In experiments on SiC (alpha, wurtzite, P63mc), the electron mass is 0.6 m_e (300 K). r²SCAN predicts that 19H-carborundum (#156) has an effective mass of electrons of 0.41 m0.
LDA predicts that GeScSb3Te7 (#156) (remark: doubtful: the gap is so narrow that the bands may be inverted) has an effective mass of electrons of 0.17 m0.